Calculations on a surface Mo atom (bonded to O and 10 Mo, and to F of the adsorbate; 1.1 Å below the adsorbate-free surface's top heavy atom; one of 2 alike) beside intact adsorbed WF6 on p(2×1)-O/Mo(110) (0.5 ML, threefold hollow) (surface concentration Γ = 0.89 nm⁻²) with r2SCAN+rVV10 yield a bond length Mo-O of 2.21 Å, a shortest bond length Mo-Mo of 2.56 Å, a longest bond length Mo-Mo of 3.33 Å and a bond length Mo-F (to the adsorbate) of 2.17 Å.